DFT results

[HISS] monoclinic HfO2 in P21/c, Ir on Hf's site, net spin 1 μB at charge -2 and 0 μB at charge -3 (remark: one charge is never the lowest (negative U); this method missed its lab check): transition level above valence band (-2/-3) = 4.96 eV, transition level below conduction band (-2/-3) = 1.62 eV
[r2SCAN+rVV10] wurtzite Al0.75Sc0.25N with O on 6.25% of the anion sites and compensating vacancies on 2.08% of the cation sites, stress-free, one quasi-random Al35Sc12N45O3 cell, lowest unconstrained path found for polarization reversal in 48 formula units (remark: not checked against measurements): switching barrier = 71.1 meV per formula unit